First-principles data

crystal & space group & case & theory & remark & result \\
\hline
BaPdSiGe₂ & I4mm, tetragonal & - & MACE-MPA-0 (machine-learned potential) & - & cell volume per atom 22 Å³ per atom \\
Ga₂SbS₄ & I4/m, tetragonal & (001) in-plane biaxial strain of +1.6% & HSE & without LO-TO splitting & highest-frequency Γ mode without LO–TO splitting 395 cm^-1 \\
Ge₄Sn₂S₄TeSe & Cm, monoclinic & (001) in-plane biaxial strain of -0.5% & r²SCAN & doubtful: it relaxed to a cell whose proportions differ from the given one's by over 8%; without LO-TO splitting & highest-frequency Γ mode without LO–TO splitting 265 cm^-1 \\
In2GaAsP2 & Cm & - & r²SCAN & - & cell volume per atom 23 Å³ per atom \\